Computed values

TaWC in C2/m (-3.6% biaxial strain in the (001) plane) was studied in MACE-MPA-0 (machine-learned potential), where its cell volume per atom equals 12.7 Å3/atom.

zirconium platinum silicide (ZrPtSi) in F-43m, no. 216 was studied in HSE06, where its computed bandgap equals 1.94 eV.

scandium aluminum gallium nitride (ScAlGaN<sub>3</sub>) in C2/c, no. 15 was studied in HSEsol, where its computed min. direct gap equals 3.486 eV.

cobalt nickel silicide (CoNi<sub>2</sub>Si<sub>6</sub>) in Immm, no. 71 (at 10 GPa) was studied in r2SCAN, where its density of states within about 0.2 eV of the Fermi energy equals 0.114 states/eV per atom.

Within GLLB-SC, ordered Hf<sub>0.75</sub>Ti<sub>0.25</sub>S<sub>2</sub> in P2/m, no. 10 (using the Hf<sub>3</sub>ZrS<sub>8</sub> cell parameters) is found to have a harmonic average of the effective mass of holes over crystal directions of 0.779 m0.

copper thallium indium selenide (Cu<sub>2</sub>TlInSe<sub>4</sub>) in I-4, no. 82 was studied in mBJ, where its computed bandgap equals 0.00 eV.

Within GLLB-SC, HfGe<sub>4</sub>SiN<sub>8</sub> in R3m, no. 160 is found to have a harmonic average of the effective mass of holes over crystal directions of 0.965 m0.

Within PBE, zinc tin oxide (ZnSnO<sub>3</sub>) in P2/c, no. 13 (-1% (001) biaxial strain) is found to have a lattice parameter along the a axis of 7.893 Å, a lattice parameter b of 5.245 Å, a c-axis lattice parameter of 5.581 Å, a theoretical density of 6.672 g/cm^3, a mean nearest-neighbour distance of 2.021 Å and a shortest center-to-vertex distance in the Zn coordination polyhedron of 1.996 Å.

CuSe2O5 in C2/c was studied in LDA+U (remark: not the ground state), where its net spin moment equals 0.00 μB per atom.

Within PBE, HfTi2V2N5 in R3m is found to have a computed bandgap of 0.00 eV.

Within MACE-MPA-0+D3(BJ) (machine-learned potential), barium zirconium titanium oxide (Ba<sub>2</sub>ZrTiO<sub>6</sub>) in Fm-3m, no. 225 (relaxed from Fm-3m) is found to have an E<sub>f</sub> of -3.39 eV per atom.

Within HSE06@PBE, a 2D form of ordered SnS<sub>1.25</sub>Se<sub>0.75</sub> (isotropic in-plane strain of +1.2%) (remark: doubtful) is found to have a VBM depth below vacuum of 6.69 eV.